At the LDA level, Bi12Ge3Si2Te19 (P31m, No. 157) (mid pair) (remark: doubtful: it includes the strain energy of another functional's geometry) shows a pair interaction energy (negative = attractive) of -0.534 eV.
According to SevenNet-l3i5 (machine-learned potential), AsCs3Fe3Li3S5 (P1, No. 1) (mid pair) has a pair interaction energy (negative = attractive) of 0.141 eV.